Computed values

Within r²SCAN, AuRhZr6 in Pm-3 is found to have a computed SOC-corrected band gap of 0.00 eV. Within r²SCAN, Sc4RhGa3 in Pmm2 is found to have a real permittivity ε′ at 633 nm of -3.0 and an Im(ε) at 633 nm of 15. Br8CeCs3Li2 in P-3m1 was studied in r2SCAN+U, where its computed bandgap energy equals 2.14 eV. Within r²SCAN, As2AuCa2Cu in P-6m2 (remark: metallic, and in good metals electrons carry most of the heat) is found to have a Pugh's ratio B/G of 1.83, a longitudinal wave speed c_L of 4.31 km s⁻¹, a transverse acoustic velocity of 2.42 km s⁻¹, an average sound speed v_avg of 2.70 km s⁻¹, a Debye temperature of 290 K and a κ_ph,min of 0.66 W m-1 K-1. Within r²SCAN, CoCuPt2Ti2Zn2 in P-4m2 is found to have a mean Bader effective charge Q_B of Ti of 1.52 e, a mean Bader effective charge Q_B of Co of -0.19 e, a mean Bader effective charge Q_B of Pt of -1.58 e, a mean Bader effective charge Q_B of Cu of -0.25 e and a mean Bader effective charge Q_B of Zn of 0.28 e. C19H18O3 in Cc was studied in r2SCAN+rVV10, where its heat of formation equals -0.14 eV/atom. Within r²SCAN, Hf2Sc6Y in P-6m2 is found to have a product of resistivity and electron mean free path along the least favourable axis of 524 ×10⁻¹⁶ Ω m² and a spin polarization P of the electric current of 9 %. Mo5Nb4Zr in P4/mmm was studied in r²SCAN, where its width of the hyperbolic region equals 0.00 eV and its mean imaginary part of the interband dielectric function from 800 to 2500 nm equals 39.